Calculated properties

Crystal & Symmetry & System & Theory & Volume [Å³ per atom] \\
\hline
BaSbF6 & C2/m & - & DFT-r2SCAN & 24.6 \\
cementite-type Co₃C & - & - & DFT-r2SCAN & 9.0 \\
Gd₂.₆₆₇Y₀.₃₃₃GaO₆ & Cmc2₁ & random solid solution & DFT-r2SCAN & 13.8 \\
BaMo₀.₂₅W₀.₇₅O₄ & I4₁/a & random solid solution & DFT-r2SCAN & 16.8 \\